When Pt on Al's site in wurtzite AlN [P63mc] (charge 0, spin 3/2, about C3v symmetry, nucleus: Pt with 4 N at 2.09 to 2.10 Å, part of the defect and with the most spin) is calculated with r2SCAN on HSE06 geometries (remark: transition-metal guests' couplings missed their lab check; much of the isotropic part may be the PAW potential's error; the orbital term is left out, and may be large; in a test radical the isotropic part was over 25% off the all-electron value), the isotropic hfcc for ¹⁹⁵Pt is -677 MHz.